Simulation summary

crystal; space group; functional; remark; harmonic-phonon reaction enthalpy for formation from solid Zr and I2 gas (298 K, 1 bar) [eV/atom]
hexagonal ZrI3; #193; RPBE//rev-vdW-DF2; "not checked against measurements; has imaginary modes"; -0.950